Computed values

crystal; space group; system; theory; remark; result; expt.
CsLiCd3O4; Cm; neutral Cd vacancy (site 1 of 3), 27-atom cell; DFT-PBEsol; -; "total spin magnetic moment of the cell 2 μB; largest local spin magnetic moment μ_spin 0.395 μB"; -
Ir3Co; Pmmm; neutral Co-on-Ir antisite (next to 2 Co and 10 Ir), 32-atom cell, Ir-rich; MACE-MPA-0 (machine-learned potential); -; defect formation enthalpy ΔHf 0.15 eV; -
rhombohedral RhAgF6; R-3; Cu_Ag, 1 out of 4; DFT-r2SCAN; -; "density of states N(E) averaged over approximately EF ± 0.4 eV 0.477 states/eV per atom; spin polarization near the Fermi level -81.22 %; total spin magnetic moment of the cell 8 μB; largest local spin magnetic moment μ_spin 0.916 μB"; -
orthorhombic Ag2TlAsS4; I222; (010) slab, 10.1 Å thick film; WC; doubtful: it includes the strain energy of another functional's geometry; E_surf 0.20 J m⁻²; -
tetragonal NbSiSb; P4/nmm; (101) slab, 9.9 Å thick film; r2SCAN+SOC; -; density of states N(E) averaged over approximately EF ± 0.2 eV 0.649 states/eV per atom; -
NaCl-type baria; -; -; r2SCAN+D3(BJ); -; theoretical VBM–CBM gap 2.33 eV; band gap 3.98 eV (NaCl structure, 2 K, direct, at X)
tetragonal MnZn3Te4; P-42m; P_Te, 1 out of 16; DFT (LDA); doubtful; "total spin magnetic moment of the cell 0.350 μB; largest local spin magnetic moment μ_spin 4.493 μB"; -
Cd2HgSe2Te; P3m1; (11-20) surface, 4.4 Å film; DFT-HSE06; -; electron affinity 3.48 eV; -